| Formula | Symmetry | System | Functional | Remark | Result |
|---|---|---|---|---|---|
| SiC | No. 186 | 4H structure, (10-11)[-12-10] shear strain applied, other strain components free to relax | r2SCAN | - | minimum acoustic wave modulus ρv_min² (28% shear strain) 27.1 GPa |
| NiAl | No. 221 | compression ∥ [111], all other σ_ij = 0 | r2SCAN | past the first instability in r2SCAN | stiffness of the softest long-wavelength acoustic mode at 12% compressive strain 4.9 GPa; stiffness of the softest long-wavelength acoustic mode at 20% compressive strain -89.2 GPa; stiffness of the softest long-wavelength acoustic mode at 30% compressive strain -349.4 GPa |
| CoSi₂ | No. 225 | fluorite, sheared on the (111) plane in the [-1-12] direction, all other stresses relaxed to zero | r2SCAN | past the first instability in r2SCAN | minimum acoustic wave modulus ρv_min² (14% shear strain) 23.3 GPa; minimum acoustic wave modulus ρv_min² (24.5% shear strain) 39.7 GPa; minimum acoustic wave modulus ρv_min² (38.5% shear strain) -8.1 GPa |
| GaP | No. 216 | under [100] uniaxial tensile stress | r2SCAN | - | ρv² of the slowest elastic wave at 30% elongation 3.4 GPa |